* zincblende Zn$_{0.67}$Mg$_{0.33}$O with 8.33% In and 4.17% charge-compensating vacancies on the cation sublattice, stress-free, Zn$_{26}$Mg$_{16}$In$_{4}$O$_{48}$ SQS supercell, one configuration: r2SCAN+rVV10 Zn effective coordination number 4.0, average bond distance of Zn to its bonded neighbors 1.970 Å, Mg effective coordination number 4.0, average bond distance of Mg to its bonded neighbors 1.961 Å, In effective coordination number 4.0, average bond distance of In to its bonded neighbors 2.056 Å
* layered hexagonal ZnO with La donors on 8.33% of the cation sublattice and compensating metal-site vacancies on 4.17% of it, flat layers imposed, stress-free, Zn$_{42}$La$_{4}$O$_{48}$ SQS supercell, one configuration: r2SCAN+rVV10 Zn effective coordination number 4.1, average bond distance of Zn to its bonded neighbors 2.008 Å, La effective coordination number 4.8, average bond distance of La to its bonded neighbors 2.338 Å, O effective coordination number 3.8, average bond distance of O to its bonded neighbors 2.019 Å